First-principles data

We ran HSE on S incorporated on the O sublattice in ordered Hf0.5Zr0.5O2 (space group Pc, #7) (polar orthorhombic phase, Hf and Zr in alternate (001) planes, charge -1, spin 1/2, on the O site with 1 Hf and 2 Zr at a mean 2.11 Å, about C1 symmetry, nucleus: S with 2 Zr at 2.37 to 2.41 Å, 2 Hf at 2.47 to 3.00 Å and 2 O at 2.62 to 2.72 Å, part of the defect, 2.37 Å from the atom with the most spin) (remark: the isotropic part lacks core polarization) and found that its sulfur-33 hyperfine interaction principal value closest to zero is -3.57 MHz, its ³³S principal hyperfine coupling constant of intermediate magnitude is -3.88 MHz and its ³³S principal hyperfine coupling constant of largest magnitude is -4.39 MHz.
When randomly placed Ir atoms on Ta sites in Ta (space group Im-3m, #229) (12.0 defects per 100 lattice sites) is calculated with LDA on PBEsol geometries, the N(EF) is 0.85 states/(eV atom).
When Li incorporated on the Si sublattice in zircon-type O4SiZr is calculated with r²SCAN (remark: this charge state isn't settled), the m_loc(Li), q = +2, PAW-sphere projection is 0.00 μ_B and the m_loc(Li), q = 0, PAW-sphere projection is 0.00 μ_B.
We ran r²SCAN+rVV10 on Pt(111)-supported Ti3 cluster (most stable configuration found, no reaction with the surface) (remark: this method missed its lab check; rests on an intact structure that is metastable against reacting with the surface; the program warned about an electronic state) and found that its energy gain per atom on clustering of isolated adatoms (positive if clustering is favourable) is -0.64 eV, its E_form per atom (vs. bulk metal) is -1.14 eV and its per-atom atomization energy of the supported cluster, to free atoms and the bare surface is 6.01 eV.